compound  functional  remark  result
a-Ta₀.₃₉La₀.₃Nb₀.₁₆Zr₀.₁₅O₂.₁₂₅  r2SCAN+rVV10  a learned potential made the glass  density (d) 6.588 g/cm³; Young's modulus E 84.8 GPa; mean coordination of the cations 6.36; average bond length d_avg 2.189 Å; formation energy -3.34 eV/atom
amorphous Cu₂₈Zr₇₂ alloy  r²SCAN  a learned potential made the glass  density (d) 6.937 g/cm³; average coordination number Z 12.3; average bond length d_avg 3.049 Å; formation energy 0.0163 eV/atom
a-Si₀.₅B₀.₄P₀.₁O₁.₈₅  r2SCAN with HSE06's shift  a learned potential made the glass  computed E_g (Tauc) 7.90 eV; index of refraction (n) for 633 nm light 1.467
amorphous B₃₂Co₁₄Fe₅₄ alloy  r²SCAN  a learned potential made the glass  density (d) 7.270 g/cm³; average coordination number Z 11.9; average bond length d_avg 2.389 Å; formation energy -0.0278 eV/atom
a-Bi₀.₅Ta₀.₅O₂  r2SCAN+rVV10  a learned potential made the glass  Young's modulus E 66.5 GPa; mean coordination of the cations 5.68; average bond length d_avg 2.151 Å; formation energy -2.34 eV/atom
a-As₁₀Sb₄₅Se₄₅  r2SCAN+rVV10  a learned potential made the glass  density (d) 5.362 g/cm³; Young's modulus E 21.6 GPa; average coordination number Z 2.66; average bond length d_avg 2.673 Å; formation energy -0.0954 eV/atom
amorphous As40Se60  r2SCAN+D3  a learned potential made the glass  formation energy -0.0199 eV/atom
a-Si₀.₆₂B₀.₂₃Al₀.₁₅O₁.₈₁  r²SCAN  a learned potential made the glass  static k value 4.04
a-Ta₀.₆Nb₀.₂₃La₀.₁₇O₂.₃₃  r2SCAN with HSE06's shift  a learned potential made the glass  computed E_g (Tauc) 4.50 eV; index of refraction (n) for 633 nm light 2.085
a-Hf₀.₆₅Al₀.₃₅OxNy (N/(N+O) = 0.5)  r2SCAN with HSE06's shift  a learned potential made the glass  computed E_g (Tauc) 3.39 eV; index of refraction (n) for 633 nm light 2.314
a-Ge₁₅Se₁₃Si₁₅Te₅₇  r²SCAN  a learned potential made the glass  static k value 14.1
a-Te₀.₅Si₀.₃Se₀.₂  r2SCAN+rVV10  a learned potential made the glass  density (d) 4.238 g/cm³; Young's modulus E 16.1 GPa; average coordination number Z 2.62; average bond length d_avg 2.488 Å; formation energy -0.0944 eV/atom
a-As₂₂Ga₂₈In₅Se₄₅  r²SCAN  a learned potential made the glass  static k value 13.4
a-Hf₀.₆₄Lu₀.₃Ti₀.₀₆O₁.₈₅  r²SCAN  a learned potential made the glass  static k value 18.4
a-Ge₅Se₈₆Sn₉  r2SCAN+rVV10  a learned potential made the glass  density (d) 4.341 g/cm³; Young's modulus E 12.8 GPa; average coordination number Z 2.30; average bond length d_avg 2.433 Å; formation energy -0.0523 eV/atom
amorphous Ge30S45Te20Se5  r2SCAN with HSE06's shift  a learned potential made the glass  index of refraction (n) for 1550 nm light 2.537